Calculated properties

At the DD-PBE0 on HSE06 geometries level, a P–P defect pair (P_Si–P_Ge) in zinc-blende GeSi (F-43m) (an ordered alloy, charge +1, spin 1/2, about C3v symmetry, nucleus: Ge with 4 Si at 2.40 Å, 5.98 Å from the atom with the most spin, mean of 3 alike) (remark: the isotropic part lacks core polarization) shows a ⁷³Ge Fermi contact hyperfine interaction of -9.07 MHz and a b(⁷³Ge) (hyperfine tensor with A∥ = a + 2b) of -0.51 MHz.

At the HSE06 level, a H–F defect pair (H_i–F_O) in alpha-quartz GeO2 (charge +1, spin 1/2, about C1 symmetry, nucleus: Ge with 3 O at 1.76 to 1.94 Å, part of the defect and with the most spin) (remark: this charge is never the stable one; the isotropic part lacks core polarization) shows a ⁷³Ge Fermi contact hyperfine interaction of -864 MHz and a b(⁷³Ge) (hyperfine tensor with A∥ = a + 2b) of -16.9 MHz.

At the HSE06 level, a Si–S defect pair (Si_Ge–S_Ge) in diamond-cubic Ge (at the measured lattice, charge +1, spin 1/2, about Cs symmetry, nucleus: Ge with 4 Ge at 2.42 to 2.44 Å, 2.42 Å from the atom with the most spin) (remark: the isotropic part lacks core polarization) shows a ⁷³Ge Fermi contact hyperfine interaction of -0.01 MHz and a b(⁷³Ge) (hyperfine tensor with A∥ = a + 2b) of -1.43 MHz.